V8Au (space group I4/mmm), (110) slab, t_film = 18.8 Å by DFT (PBEsol) → E_vac − E_F 4.76 eV
Mo2CoB2 (space group Immm), (100) slab, t_film = 6.3 Å by HSE06 hybrid DFT → E_vac − E_F 4.41 eV